{"formula": "a-Te77Si17Ga6", "xc": "r2SCAN+D3", "remark": "a learned potential made the glass", "E_form [eV/atom]": 0.000156}
{"formula": "a-Al2O3-TiO2 (molar ratio 63.9:36.1)", "xc": "r2SCAN with HSE06's shift", "remark": "a learned potential made the glass", "calculated Eg (Tauc) [eV]": 4.45, "real part of the refractive index at 633 nm": 1.852}